First-principles data

At the r2SCAN level, monoclinic AgPd₇O₁₂ (space group P2/m) shows a crystallographic density Dx of 7.58 g/cm3, an energy above the lowest-energy combination of other phases of 19 meV per atom, a crystal binding energy relative to isolated atoms of 3.76 eV per atom and an electronic density of states at the Fermi level N(EF) of 0.27 per eV per atom.